DFT results

[vdW-DF2] PCl3 adsorbed on bare NiAl(110), coverage 1.08 per nm², intact (remark: the same calculation in r2SCAN+rVV10 missed its lab check; at best metastable, as a reacted form is lower in r2SCAN+rVV10): energy of adsorption, negative when adsorption is favorable = -0.58 eV
[RPBE-D3//r2SCAN+rVV10] Hf(OMe)4 adsorbed on bare monoclinic WO3(001), molecular adsorption, coverage 0.92 nm⁻² (remark: not checked against measurements; partly dissociated, with a bond stretched by over 18%; counts from the monomer, though the vapour can be largely dimers): energy of adsorption, negative when adsorption is favorable = -0.89 eV
[rev-vdW-DF2] tricarbonyl(1,3-cyclohexadiene)ruthenium adsorbed on bare Mo(110), molecular adsorption, coverage 0.89 nm⁻² (remark: the same calculation in r2SCAN+rVV10 missed its lab check): energy of adsorption, negative when adsorption is favorable = -5.11 eV
[rev-vdW-DF2] SiCl3CH3 adsorbed on Si-terminated ZrSi2(021) (axes c < a < b) (remark: this method missed its lab check): Ead (negative = bound) = -0.40 eV, reaction energy of formation from gaseous CH4, SiH4, HCl and H2 = -2.78 eV
[ωB97M-V//r2SCAN+rVV10] InMe3 adsorbed on Si(100)-(2×1), with one H on each dimer atom, molecular adsorption, coverage 0.85 nm⁻² (remark: not checked against measurements; at best metastable, as a reacted form is lower in r2SCAN+rVV10): energy of adsorption, negative when adsorption is favorable = -0.56 eV
[RPBE-D3//r2SCAN+rVV10] SiMe3(NMe2) adsorbed on bare anatase TiO2(101), molecular adsorption, coverage 0.86 nm⁻² (remark: not checked against measurements): energy of adsorption, negative when adsorption is favorable = -1.19 eV
[RPBE//rev-vdW-DF2] C2H4 on Al-terminated RuAl(100) (remark: the same calculation in rev-vdW-DF2 missed its lab check): Ead (negative = bound) = -0.50 eV, ΔE_form (ref. CH4(g) and H2(g)) = 1.93 eV
[rev-vdW-DF2] CH3NCH2 adsorbed on the (131) surface of C54-phase TiSi2 with mixed Si/Ti termination (lattice parameters a < b < c) (remark: this method missed its lab check): Ead (negative = bound) = -2.22 eV, reaction energy to form it from the gases CH4, NH3 and H2 = 0.89 eV
[r2SCAN+rVV10] CoCp(CO)2 adsorbed on β-Si3N4(0001) with 6.0 OH and 6.0 NH per nm², coverage 0.67 per nm², intact (remark: not checked against measurements; the surface is metastable, as it has a lower form): energy of adsorption, negative when adsorption is favorable = -0.66 eV
[rev-vdW-DF2//r2SCAN+rVV10] SiMe3(NHSiMe3) adsorbed on bare AlN(10-10), coverage 0.59 per nm², intact (remark: not checked against measurements; at best metastable, as a reacted form is lower in r2SCAN+rVV10): energy of adsorption, negative when adsorption is favorable = -1.90 eV
[HSE06-D3//r2SCAN+rVV10] SiMe3Cl adsorbed on hydroxylated bixbyite In2O3(111), with 3.4 bridging OH per nm², coverage 0.56 per nm², intact (remark: not checked against measurements; at best metastable, as a reacted form is lower in r2SCAN+rVV10): energy of adsorption, negative when adsorption is favorable = -0.76 eV
[rev-vdW-DF2] Ru(C6H6)(chd) adsorbed on Ru(0001) precovered with 10.1 H per nm², 1.59 nm² cell, chd: 1,3-cyclohexadiene (remark: this method missed its lab check on clean surfaces; the search may have missed a lower arrangement of the layer): Ead (negative = bound) = -1.45 eV, change in E_ads with respect to the pristine surface (positive = less strongly bound) = 0.31 eV
[RPBE//rev-vdW-DF2] CH3CH2CH3 adsorbate on a Ni/Si-terminated NiSi(010) slab (bulk axes b < a < c) (remark: the same calculation in rev-vdW-DF2 missed its lab check): Ead (negative = bound) = 0.20 eV, ΔE_form (ref. CH4(g) and H2(g)) = 1.80 eV
[optB88-vdW//rev-vdW-DF2] RhCl(CO)2 on the (111) surface of rhodium precovered with 9.9 silicon atoms per nm², 1.01 nm² surface supercell (remark: the same calculation in rev-vdW-DF2 missed its lab check on clean surfaces; a pose with a barely broken bond is lower; an adsorbed state may be short-lived; it may split as it lands): Ead (negative = bound) = -2.88 eV, change in E_ads with respect to the pristine surface (positive = less strongly bound) = 0.65 eV
[r2SCAN+rVV10] Si(OEt)4 adsorbed on TiN(111), with a full layer of O in the places of the next N, coverage 0.68 per nm², intact (remark: not checked against measurements; an idealized termination; a bond of the surface opens): energy of adsorption, negative when adsorption is favorable = -1.78 eV
[ωB97M-V//r2SCAN+rVV10] SiH2(NMe2)2 adsorbed on α-quartz SiO2(0001) with 9.7 geminal silanols per nm², coverage 0.70 per nm², intact (remark: the same calculation in r2SCAN+rVV10 missed its lab check): energy of adsorption, negative when adsorption is favorable = -0.60 eV
[RPBE-D3//r2SCAN+rVV10] MeOH adsorbed on hydroxylated monoclinic ZrO2(-111), with 4.5 bridging OH per nm², molecular adsorption, coverage 0.75 nm⁻² (remark: not checked against measurements; a bond of the surface opens): energy of adsorption, negative when adsorption is favorable = -1.11 eV
[vdW-DF2] atomic chlorine on the bare Pt(111) surface, coverage of 0.94 nm⁻² (remark: the same calculation in r2SCAN+rVV10 missed its lab check): energy of adsorption, negative when adsorption is favorable = -2.41 eV, adsorption energy with respect to 1/2 Cl2(g) = -1.27 eV
[RPBE-D3//r2SCAN+rVV10] Mo(NtBu)2(NMe2)2 adsorbed on 4H-SiC(0001), with one OH on each top Si atom, molecular adsorption, coverage 0.56 nm⁻² (remark: not checked against measurements; an idealized termination): energy of adsorption, negative when adsorption is favorable = -0.78 eV
[optB88-vdW//rev-vdW-DF2] adsorbed CHCCHO on Cu(111) (remark: the same calculation in rev-vdW-DF2 missed its lab check): Ead (negative = bound) = -1.67 eV, reaction energy to form it from the gases CH4, H2O and H2 = 5.11 eV
[ωB97M-V//r2SCAN+rVV10] HNMe2 adsorbed on fluorinated monoclinic HfO2(-111), with 18.3 F per nm², molecular adsorption, coverage 0.76 nm⁻² (remark: not checked against measurements; the surface is metastable, as it has a lower form; a bond of the surface opens): energy of adsorption, negative when adsorption is favorable = -1.46 eV
[vdW-DF2] O2 on clean Ni(111), molecular adsorption, coverage 1.20 nm⁻² (remark: the same calculation in r2SCAN+rVV10 missed its lab check; at best metastable, as a reacted form is lower in r2SCAN+rVV10): energy of adsorption, negative when adsorption is favorable = -1.57 eV
[RPBE//rev-vdW-DF2] CH3OH adsorbed on Ir(211) precovered with 1.6 hfac per nm², 1.82 nm² cell, hfac: hexafluoroacetylacetonate (remark: the same calculation in rev-vdW-DF2 missed its lab check on clean surfaces): Ead (negative = bound) = -0.76 eV
[HSE06-D3//r2SCAN+rVV10] SiCl4 adsorption on the bare tetragonal-phase SrTiO3(001) slab, TiO2 termination, molecular adsorption, coverage 0.83 nm⁻² (remark: not checked against measurements; the real surface's reconstruction is left out; at best metastable, as a reacted form is lower in r2SCAN+rVV10): energy of adsorption, negative when adsorption is favorable = -2.57 eV